First-principles data

With r2SCAN meta-GGA, we obtain for wurtzite indium(III) nitride a frequency of the lowest Γ-point optical mode (negative values denote imaginary frequencies) of 87.13 cm⁻¹.
With HSE06 hybrid DFT, we obtain for LiIrPb2O6 (R3) a frequency of the lowest Γ-point optical mode (negative values denote imaginary frequencies) of 106.4 cm⁻¹.
With r2SCAN+D3(BJ), we obtain for C5H5Br5 (#14) (at 2 GPa) a frequency of the lowest Γ-point optical mode (negative values denote imaginary frequencies) of 34.25 cm⁻¹.
Calculations on Ni5Li2Sn (#139) with DFT (PBEsol) yield a frequency of the lowest Γ-point optical mode (negative values denote imaginary frequencies) of 91.23 cm⁻¹.
With PET-OMat-S (machine-learned potential), we obtain for Pt2Tl3 (P-3m1) a frequency of the lowest Γ-point optical mode (negative values denote imaginary frequencies) of 51.74 cm⁻¹.
With PET-MAD-S 1.6 (machine-learned potential), we obtain for KNaPo (#129) a frequency of the lowest Γ-point optical mode (negative values denote imaginary frequencies) of 43.70 cm⁻¹.
With PET-OMat-S (machine-learned potential), we obtain for Pt5NiGeSi2 (I-4m2) a frequency of the lowest Γ-point optical mode (negative values denote imaginary frequencies) of 55.81 cm⁻¹.
Calculations on Cu3BiSe4 (#12) with PET-OMAD-S (machine-learned potential) yield a frequency of the lowest Γ-point optical mode (negative values denote imaginary frequencies) of -39.39 cm⁻¹.
Calculations on Lu2GeBr2 (#164) with PET-OMAD-S+D3(BJ) (machine-learned potential) yield a frequency of the lowest Γ-point optical mode (negative values denote imaginary frequencies) of 67.36 cm⁻¹.
Calculations on C12H30I4N2 (#12) with r2SCAN meta-GGA yield a frequency of the lowest Γ-point optical mode (negative values denote imaginary frequencies) of 25.97 cm⁻¹, a one-third of the trace of the high-frequency dielectric tensor of 3.174 and a n∞ (orientational average) of 1.782.
Calculations on Hf3Sc3Ru4Ir2 (#123) with DFT (PBEsol) yield a frequency of the lowest Γ-point optical mode (negative values denote imaginary frequencies) of 82.85 cm⁻¹.
With DFT (PBEsol), we obtain for ScMnGe (#129) a frequency of the lowest Γ-point optical mode (negative values denote imaginary frequencies) of 126.5 cm⁻¹.
Calculations on La3Sb2Te (#194) with PET-MAD-S 1.6 (machine-learned potential) yield a frequency of the lowest Γ-point optical mode (negative values denote imaginary frequencies) of 30.00 cm⁻¹.
With PET-OMat-S (machine-learned potential), we obtain for Hf2ReRh (#123) a frequency of the lowest Γ-point optical mode (negative values denote imaginary frequencies) of 89.51 cm⁻¹.
Calculations on C6H22Br4N2Sn (#2) (at 2 GPa) with rVV10 yield a frequency of the lowest Γ-point optical mode (negative values denote imaginary frequencies) of 40.72 cm⁻¹.
With PET-OMAD-S+D3(BJ) (machine-learned potential), we obtain for SnZnSe2 (#156) a frequency of the lowest Γ-point optical mode (negative values denote imaginary frequencies) of 22.96 cm⁻¹.
With PET-OMat-S (machine-learned potential), we obtain for Ti2Cr2C3 (#166) a frequency of the lowest Γ-point optical mode (negative values denote imaginary frequencies) of 47.28 cm⁻¹.
Calculations on CaSiF6 (R-3) with PET-MAD-S 1.6 (machine-learned potential) yield a frequency of the lowest Γ-point optical mode (negative values denote imaginary frequencies) of 97.10 cm⁻¹.
With DFT (PBEsol), we obtain for ordered Al0.625Ga0.375Sb0.5As0.5 (#8) a frequency of the lowest Γ-point optical mode (negative values denote imaginary frequencies) of 38.33 cm⁻¹.
With SOGGA, we obtain for ordered InP0.25Sb0.75 (#121) a frequency of the lowest Γ-point optical mode (negative values denote imaginary frequencies) of 39.65 cm⁻¹.
Calculations on lutetium pyrosilicate (#227) with MACE-MPA-0 (machine-learned potential) yield a frequency of the lowest Γ-point optical mode (negative values denote imaginary frequencies) of 33.13 cm⁻¹.
Calculations on RbNaMnH6 (#216) with DFT (PBEsol) yield a frequency of the lowest Γ-point optical mode (negative values denote imaginary frequencies) of -286.1 cm⁻¹.
With SevenNet-0 (machine-learned potential), we obtain for IrCu7 (#187) a frequency of the lowest Γ-point optical mode (negative values denote imaginary frequencies) of -60.61 cm⁻¹.
With MACE-MPA-0 (machine-learned potential), we obtain for Nb2Cr3Fe (#166) a frequency of the lowest Γ-point optical mode (negative values denote imaginary frequencies) of 86.26 cm⁻¹.